Pt2NiSn in I4/mmm
functional: DFT-r2SCAN
ΔHf: -0.31 eV per atom